First-principles data

Ti₂Te₃(001) slab in #12, t_film = 17.3 Å | r2SCAN meta-GGA (remark: doubtful: the gap is so narrow that the bands may be crossed or inverted) | calculated band gap: 0.1 eV